Calculated properties

Calculations on a neutral Ba vacancy in cubic BaSnO3 (Pm-3m) (40-atom cell, from the pure elements) with PBEsol yield an E_f of 9.03 eV.
Calculations on trigonal WMoN2 (P3m1, trigonal) with rev-vdW-DF2 yield an electronic DOS in a window of about ±0.4 eV centered on the Fermi energy of 0.660 states/eV per atom.